DFT results

PBEsol+D4 run on Na2ZnSiSe4 (space group I-42m) finished: elastic constant C13 = 15.11 GPa, elastic constant C33 = 101.5 GPa, elastic constant C44 = 17.09 GPa, Poisson's ratio (Hill average) = 0.282
LDA run on PNSe (space group P32) finished: elastic constant C13 = 28.72 GPa, elastic constant C33 = 111.8 GPa, elastic constant C44 = 36.89 GPa, Poisson's ratio (Hill average) = 0.229, longitudinal speed of sound in a polycrystal = 4.869 km/s, transverse speed of sound in a polycrystal = 2.888 km/s
GGA-PBEsol run on Zn₅CdS₄Se₂ (space group P3m1) finished: elastic constant C13 = 43.25 GPa, elastic constant C33 = 133.6 GPa, elastic constant C44 = 23.30 GPa, Poisson's ratio (Hill average) = 0.321, longitudinal speed of sound in a polycrystal = 4.740 km/s, transverse speed of sound in a polycrystal = 2.435 km/s
GGA-PBEsol run on IrTi₂N (space group R-3m) finished: elastic constant C13 = 157.3 GPa, elastic constant C33 = 516.8 GPa, elastic constant C44 = 80.57 GPa, Drude plasma energy (mean over directions) = 5.229 eV, Drude plasma energy (in the basal plane) = 5.978 eV, resistivity times mean free path, ρλ (mean over directions) = 7.999 10⁻¹⁶ Ω m²
GGA-PBEsol run on CuNa₄RbO₂Se (space group P4/mmm) finished: elastic constant C13 = 14.61 GPa, elastic constant C33 = 90.95 GPa, elastic constant C44 = 7.68 GPa, Poisson's ratio (Hill average) = 0.297, longitudinal speed of sound in a polycrystal = 4.268 km/s, transverse speed of sound in a polycrystal = 2.292 km/s
LDA run on ordered GaTe₀.₅S₀.₅ (space group P6₃mc) finished: elastic constant C13 = 12.63 GPa, elastic constant C33 = 37.54 GPa, elastic constant C44 = 9.44 GPa, Poisson's ratio (Hill average) = 0.256
r²SCAN run on GaCdAsS (space group R3m) finished: elastic constant C13 = 39.07 GPa, elastic constant C33 = 134.3 GPa, elastic constant C44 = 25.78 GPa, Poisson's ratio (Hill average) = 0.298, longitudinal speed of sound in a polycrystal = 4.636 km/s, transverse speed of sound in a polycrystal = 2.488 km/s
GGA-PBEsol run on Na₂RbCsSe₂ (space group P4mm) finished: elastic constant C13 = 15.80 GPa, elastic constant C33 = 30.14 GPa, elastic constant C44 = 8.50 GPa, Poisson's ratio (Hill average) = 0.286, longitudinal speed of sound in a polycrystal = 3.028 km/s, transverse speed of sound in a polycrystal = 1.657 km/s
HSE run on Sc2GaAl2N5 (space group R3m) finished: elastic constant C13 = 89.32 GPa, elastic constant C33 = 557.9 GPa, elastic constant C44 = 143.8 GPa, Poisson's ratio (Hill average) = 0.227, longitudinal speed of sound in a polycrystal = 9.702 km/s, transverse speed of sound in a polycrystal = 5.765 km/s
GGA-PBEsol run on Zn4SSeTe2 (space group P3m1) finished: elastic constant C13 = 33.83 GPa, elastic constant C33 = 114.3 GPa, elastic constant C44 = 21.38 GPa, Poisson's ratio (Hill average) = 0.305, longitudinal speed of sound in a polycrystal = 4.145 km/s, transverse speed of sound in a polycrystal = 2.195 km/s
GGA-PBEsol run on TlCdInCl6 (space group P312) finished: elastic constant C13 = 14.46 GPa, elastic constant C33 = 17.80 GPa, elastic constant C44 = 8.13 GPa, Poisson's ratio (Hill average) = 0.339, longitudinal speed of sound in a polycrystal = 2.694 km/s, transverse speed of sound in a polycrystal = 1.328 km/s
GGA-PBEsol run on ordered Hg₀.₄Zn₀.₆S (space group R3m) finished: elastic constant C13 = 48.65 GPa, elastic constant C33 = 132.0 GPa, elastic constant C44 = 21.18 GPa, Poisson's ratio (Hill average) = 0.342, longitudinal speed of sound in a polycrystal = 4.152 km/s, transverse speed of sound in a polycrystal = 2.033 km/s